Calculated properties

With LAK, we obtain for C10H4F3NO2S in P21/c, No. 14 (at 6 gigapascals) (remark: doubtful) a hole mass (harmonic mean over directions) of 4.049 m_e.

Calculations on Cu5Ni2Al in C2/m, No. 12 (at 10 gigapascals) with r2SCAN meta-GGA yield a density of states within about 0.2 eV of the Fermi level of 0.363 states/eV per atom.

Calculations on Ni5Co3Si4 in P3m1, No. 156 (cell parameters taken from Co3Ni5Ge4) with r2SCAN meta-GGA yield a density of states within about 0.4 eV of the Fermi level of 0.556 states/eV per atom, a spin polarisation near the Fermi level of -23.48 % and a largest spin moment on one atom of 1.460 μB.

Calculations on Ni2PdPtMn2 in P4/mmm, No. 123 (at 2 gigapascals) with MACE-MPA-0 (machine-learned potential) yield a volume of 13 Å³/atom.

Calculations on Fe3Cr in P4/mmm, No. 123 with PET-OMat-S (machine-learned potential) yield an energy relative to the R-3m structure of -0.73 meV/atom.

With DFT (PBEsol), we obtain for BeGa2SiN4 in I-42m an electron effective mass of 0.40 m_e.

With DFT (PBEsol), we obtain for Ir6CrW in P4/mmm, No. 123 a density of states within about 0.2 eV of the Fermi level of 0.629 states/eV per atom, a spin polarisation near the Fermi level of 46.63 % and a largest spin moment on one atom of 2.012 μB.

With r2SCAN meta-GGA, we obtain for DyKTe2 in R-3m, No. 166 a density of states within about 0.2 eV of the Fermi level of 1.178 states/eV per atom, a mean Fermi velocity of 0.821 10⁵ m/s, a spin polarisation near the Fermi level of -86.58 % and a largest spin moment on one atom of 4.788 μB.